DFT results

compound, functional, remark, result
cubic CuBr(110) on a cubic InP(110) substrate, r2SCAN+rVV10 with dielectric-dependent hybrid r2SCAN band edges, not checked against measurements, valence band step from the substrate to the film -0.25 eV; conduction band step from the substrate to the film 0.89 eV
cubic RbF(100) on a tetragonal BaSrTi2O6(110) [perovskite (100)] substrate, r2SCAN+rVV10 with HSE06 band edges, -, valence band step from the substrate to the film -2.63 eV; conduction band step from the substrate to the film 1.80 eV
"Y5Si3/Si(111) Schottky contact, with Te segregated at the interface", r2SCAN with HSE06 band edges, this method failed its lab check, E_c − E_F at the interface 0.26 eV; E_F − E_v at the interface 0.86 eV
crystalline OsTi in contact with a-Al2O3, r2SCAN with HSE06 band edges, a learned potential made the glass; doubtful, E_F − E_v at the interface 4.162 eV
monoclinic As2Te3(001) on a hexagonal GaS(0001) substrate, r2SCAN+rVV10, -, ideal work of separation 0.21 J/m^2; shortest film–substrate distance 3.36 Å; interface dipole 0.09 eV
amorphous Sc0.9Ba0.1O1.45 on GaN, dielectric-dependent PBE0, a learned potential made the glass, theoretical band gap of the dielectric 5.879 eV
Mo(111)/ML HfS2, r2SCAN+rVV10, -, energy per unit area to separate the interface into unrelaxed slabs 2.204 J/m^2; vertical separation d_z at the interface 1.642 Å; WF of the contact 4.003 eV; vacuum-level shift ΔE_vac upon sheet adsorption 1.022 eV
trigonal Sc2C(0001) on top of trigonal GeO2(10-10), r2SCAN+rVV10 with HSE06 band edges, this method failed a lab check: a barrier's change between two metals on one substrate, E_c − E_F at the interface 0.23 eV; E_F − E_v at the interface 5.20 eV